Simulation summary

Within r²SCAN, RhKHF₆ (P1) is found to have a per-atom electron population of the occupied F(2p) states of 5.5 and a VBM-referenced center of mass of the occupied F 2p partial DOS of -3.88 eV.

Within r²SCAN, Ti₄N₃S (P6₃/mmc) is found to have a per-atom electron population of the occupied Ti(3d) states of 2.6, an EF-referenced center of mass of the occupied Ti 3d partial DOS of -3.68 eV, a per-atom electron population of the occupied N(2p) states of 4.2, an EF-referenced center of mass of the occupied N 2p partial DOS of -5.61 eV, a per-atom electron population of the occupied S(3p) states of 4.6 and an EF-referenced center of mass of the occupied S 3p partial DOS of -5.70 eV.

Within r²SCAN, Hg₂Ba (P6/mmm) is found to have a per-atom electron population of the occupied Ba(5p) states of 6.0, an EF-referenced center of mass of the occupied Ba 5p partial DOS of -14.32 eV, a per-atom electron population of the occupied Hg(5d) states of 10 and an EF-referenced center of mass of the occupied Hg 5d partial DOS of -7.59 eV.

BiSn₃Au₄Sr₂ (P-4m2) was studied in r²SCAN, where its per-atom electron population of the occupied Bi(6s) states equals 1.9, its EF-referenced center of mass of the occupied Bi 6s partial DOS equals -11.09 eV, its per-atom electron population of the occupied Bi(6p) states equals 3.5 and its EF-referenced center of mass of the occupied Bi 6p partial DOS equals -3.30 eV.

Within r²SCAN, Y2O2Se (P63/mmc) is found to have a per-atom electron population of the occupied Y(4d) states of 1.4, a VBM-referenced center of mass of the occupied Y 4d partial DOS of -3.49 eV, a per-atom electron population of the occupied O(2p) states of 4.9, a VBM-referenced center of mass of the occupied O 2p partial DOS of -3.47 eV, a per-atom electron population of the occupied Se(4p) states of 4.8 and a VBM-referenced center of mass of the occupied Se 4p partial DOS of -1.86 eV.

Within r²SCAN, Re₂VSe₄ (P1) is found to have a per-atom electron population of the occupied V(3d) states of 3.9, a VBM-referenced center of mass of the occupied V 3d partial DOS of -2.11 eV, a per-atom electron population of the occupied Re(5d) states of 5.7, a VBM-referenced center of mass of the occupied Re 5d partial DOS of -3.20 eV, a per-atom electron population of the occupied Se(4p) states of 4.4 and a VBM-referenced center of mass of the occupied Se 4p partial DOS of -3.53 eV.

Within r²SCAN, PtPd₂HgO₆ (Cmmm) is found to have a per-atom electron population of the occupied O(2p) states of 4.9 and an EF-referenced center of mass of the occupied O 2p partial DOS of -4.63 eV.

Within r²SCAN+rVV10, HgAg₄Cl₈ (P-1) is found to have a per-atom electron population of the occupied Ag(4d) states of 9.7, an EF-referenced center of mass of the occupied Ag 4d partial DOS of -2.84 eV, a per-atom electron population of the occupied Hg(5d) states of 9.9, an EF-referenced center of mass of the occupied Hg 5d partial DOS of -6.31 eV, a per-atom electron population of the occupied Cl(3p) states of 5.5 and an EF-referenced center of mass of the occupied Cl 3p partial DOS of -2.94 eV.

K3PaTe8 (I-42m) was studied in r²SCAN+rVV10, where its per-atom electron population of the occupied K(3p) states equals 6.0, its VBM-referenced center of mass of the occupied K 3p partial DOS equals -14.38 eV, its per-atom electron population of the occupied Pa(6d) states equals 3.0, its per-atom electron population of the occupied Pa(5f) states equals 1.8, its VBM-referenced center of mass of the occupied Pa 5f partial DOS equals -1.33 eV and its per-atom electron population of the occupied Te(5s) states equals 1.8.

Fe₂La₂O₅S₂ (C2/m) was studied in r²SCAN, where its per-atom electron population of the occupied La(5d) states equals 1.3, its VBM-referenced center of mass of the occupied La 5d partial DOS equals -2.97 eV, its per-atom electron population of the occupied La(4f) states equals 0.2, its VBM-referenced center of mass of the occupied La 4f partial DOS equals -1.89 eV, its per-atom electron population of the occupied Fe(3d) states equals 5.8 and its VBM-referenced center of mass of the occupied Fe 3d partial DOS equals -3.44 eV.

Within r²SCAN+U, VFeLaSrO₆ (P1) is found to have a per-atom electron population of the occupied V(3d) states of 2.9, a VBM-referenced center of mass of the occupied V 3d partial DOS of -3.75 eV, a per-atom electron population of the occupied O(2p) states of 5.0 and a VBM-referenced center of mass of the occupied O 2p partial DOS of -3.53 eV.

Within r²SCAN+rVV10, CsHIBr (Pm) is found to have a per-atom electron population of the occupied Br(4p) states of 5.4 and a VBM-referenced center of mass of the occupied Br 4p partial DOS of -1.94 eV.